At the DFT (r2SCAN) level, Nb(W) in wolframite-type magnesium tungstate (P2/c) (1 out of 4) shows a lattice constant a of 4.675 Å, a lattice constant b of 5.721 Å, a lattice constant c of 4.978 Å, a mean distance from the doped site to its 6 nearest neighbours of 2.027 Å and a change in volume per atom of 1.385 %.